DFT results

Si substituting for Ga (site 2 of 3) in Ga3AlAs2Sb2 (P1) (1 in 12) was studied in DFT (PBEsol), where its substitutional energy equals 0.94 eV.
Within AM05, Bi_Sn in monoclinic Sn2In2AgAu7 (C2/m) (1-in-4 replacement) (remark: doubtful: it includes the strain energy of another functional's geometry) is found to have a substitutional energy of 0.27 eV.
La substituting for Hf in Hf2TiGeO8 (P2/m) (1 in 4) was studied in DFT (PBEsol), where its substitutional energy equals 3.26 eV.
Sn_In (site 1 of 7) in triclinic In7As2Sb5 (P1) (1-in-14 replacement) was studied in DFT (PBEsol) (remark: doubtful: it includes the strain energy of another functional's geometry), where its substitutional energy equals 0.41 eV.
Sc_In in tetragonal InAgMg2Te4 (I-42m) (1-in-5 replacement) was studied in AM05 (remark: doubtful: it includes the strain energy of another functional's geometry), where its substitutional energy equals -1.40 eV.
Within hybrid DFT (HSE06), In_Cd (site 2 of 2) in monoclinic ordered Cd0.5Zn0.5O (P2) (1-in-6 replacement) (remark: doubtful: it includes the strain energy of another functional's geometry) is found to have a substitutional energy of -0.47 eV.
A vanadium-for-nickel substitution in 2H-barium nickel trioxide (P63/mmc) (1-in-6 replacement) was studied in DFT (r2SCAN) (remark: doubtful), where its substitutional energy equals -4.83 eV.
Ge_Co in C15 Co2Ti (Fd-3m) (1-in-16 replacement) was studied in OFR2 (remark: doubtful: it includes the strain energy of another functional's geometry), where its substitutional energy equals -0.75 eV.
Within DFT (PBEsol), C_O in corundum-type titanium sesquioxide (R-3c) (1-in-24 replacement) is found to have a substitutional energy of 4.93 eV.
Within DFT (r2SCAN), N_O (site 1 of 4) in orthorhombic ordered Ba0.5Ca0.5SnO3 (Pmn21) (1-in-24 replacement) is found to have a substitutional energy of 5.10 eV.
S_Se in chalcopyrite silver aluminum diselenide (I-42d) (1-in-16 replacement) was studied in r²SCAN-L (remark: doubtful: it includes the strain energy of another functional's geometry), where its substitutional energy equals -0.37 eV.
Within BEEF-vdW, Sn_Ga in tetragonal ordered In0.25Ga0.5Al0.25Sb (P-42m) (1-in-8 replacement) (remark: doubtful: it includes the strain energy of another functional's geometry) is found to have a substitutional energy of 0.70 eV.
Within DFT-LDA, Zr_Hf in trigonal Hf2ScB6 (P-31m) (1-in-12 replacement) (remark: doubtful: it includes the strain energy of another functional's geometry) is found to have a substitutional energy of 0.09 eV.
Ge substituting for Ga in MoMnFeGa (F-43m) (1 in 8) was studied in MACE-MPA-0 (machine-learned potential), where its substitutional energy equals 0.32 eV.
Within r²SCAN+rVV10, Cd substituting for In (site 2 of 5) in In5GaP3As3 (Pm) (1 in 10) is found to have a substitutional energy of 0.96 eV.
Within DFT (r2SCAN), Zn_Cd (site 7 of 8) in trigonal ordered CdS0.125Se0.875 (P3m1) (1-in-24 replacement) is found to have a substitutional energy of -0.15 eV.
Zr_Sc in tetragonal Ni4ScAs2 (P42/mnm) (1-in-4 replacement) was studied in DFT (r2SCAN), where its substitutional energy equals 0.28 eV.
Within PET-OMat-S (machine-learned potential), Pb substituting for In (site 2 of 2) in Ni6In2SnSb (P2) (1 in 6) is found to have a substitutional energy of 0.41 eV.
Ga_Zn in monoclinic HfZn2O4 (C2/m) (1-in-10 replacement) was studied in hybrid DFT (HSE06) (remark: doubtful: it includes the strain energy of another functional's geometry), where its substitutional energy equals 1.41 eV.
Within DFT (PBEsol), Bi_Nb in cubic NbRb2Cl6 (Fm-3m) (1-in-4 replacement) is found to have a substitutional energy of 1.19 eV.
Within r²SCAN-L, Cu_Au (5-fold site) in tetragonal Al4Au2YSi (P4/nmm) (1-in-8 replacement) (remark: doubtful: it includes the strain energy of another functional's geometry) is found to have a substitutional energy of 0.52 eV.
Within SevenNet-0 (machine-learned potential), O_F (site 5 of 6) in triclinic AuAs2F12 (P-1) (1-in-24 replacement) (remark: doubtful: it includes the strain energy of another functional's geometry) is found to have a substitutional energy of 1.80 eV.
Pb_Ga in trigonal ordered In0.75Ga0.25Se (P3m1) (1-in-4 replacement) was studied in PET-OMat-S+D3(BJ) (machine-learned potential), where its substitutional energy equals 1.04 eV.
Pb substituting for Ti in Ti3AlC (R-3m) (1 in 21) was studied in DFT-LDA (remark: doubtful: it includes the strain energy of another functional's geometry), where its substitutional energy equals 4.68 eV.
Within rev-vdW-DF2, As_Se in rhombohedral ordered Sb2Se0.5Te2.5 (R3m) (1-in-4 replacement) is found to have a substitutional energy of 0.70 eV.
Cd_Al (site 2 of 2) in tetragonal Al3Pt12Nb (P4/mmm) (1-in-6 replacement) was studied in PET-OMAD-S (machine-learned potential), where its substitutional energy equals 1.94 eV.
Within PET-OMat-S (machine-learned potential), C_B in hexagonal Pt3B (P6322) (1-in-6 replacement) is found to have a substitutional energy of 2.07 eV.
Within hybrid DFT (HSE06), Ga_Si (4-fold site) in orthorhombic ZnCu4Sr2Si3 (C222) (1-in-9 replacement) (remark: doubtful: it includes the strain energy of another functional's geometry) is found to have a substitutional energy of -0.14 eV.
Ba_La in tetragonal Rh2Ti2La (I4/mmm) (1-in-5 replacement) was studied in DFT (PBEsol), where its substitutional energy equals 1.19 eV.
Ge_Al in monoclinic AlIn2 (C2/c) (1-in-8 replacement) was studied in hybrid DFT (HSE06) (remark: doubtful), where its substitutional energy equals 0.29 eV.
As_S in rhombohedral In4HgP4S (R3m) (1-in-4 replacement) was studied in r²SCAN+D3(BJ)-ATM, where its substitutional energy equals 1.75 eV.
Sn_Zn (4-fold site) in orthorhombic Ga4Zn3ScLa2 (C222) (1-in-9 replacement) was studied in DFT (PBEsol), where its substitutional energy equals -0.61 eV.